First-principles data

Q: What does r2SCAN give for tetragonal LaY4LiS8 in I-4, No. 82 (remark: doubtful: the cell and its end members may not have kept one structure)?
A: The alloy formation enthalpy from the I-4 parent compounds La5LiS8 and Y5LiS8 is 12.11 meV atom⁻¹.